First-principles data

When the ligand transfer F* + TiCl4 → Cl* + TiFCl3, which hands Cl to a top Hf atom (originally bonded to 6 F) on a-HfF4 (1.39 nm² cell) is calculated with r2SCAN+rVV10 (remark: one site of one small amorphous model), the Bader atomic charge of the reacting fluorine atom in the transition-state structure is -0.73 e, the Bader atomic charge of the reacting hafnium atom in the transition-state structure is 2.85 e, the Bader atomic charge of the reacting titanium atom in the transition-state structure is 2.12 e and the Bader atomic charge of the reacting chlorine atom in the transition-state structure is -0.62 e.
We ran r2SCAN+rVV10 on the ligand transfer F* + AlCl(CH3)2 → Cl* + AlF(CH3)2, which hands Cl to a top Al atom (originally bonded to 5 F) on α-AlF3(11-20) (1.39 nm² cell) and found that its Bader atomic charge of the reacting fluorine atom in the transition-state structure is -0.92 e and its Bader atomic charge of the reacting chlorine atom in the transition-state structure is -0.81 e.
We ran r2SCAN+rVV10 on the ligand transfer F* + B(CH3)3 → CH3* + BF(CH3)2, which hands CH3 to a top In atom (originally bonded to 6 F) on (01-12) surface of InF3 (1.17 nm² cell) and found that its Bader atomic charge of the reacting fluorine atom in the transition-state structure is -0.83 e, its Bader atomic charge of the reacting boron atom in the transition-state structure is 2.07 e and its Bader atomic charge of the reacting carbon atom in the transition-state structure is -0.59 e.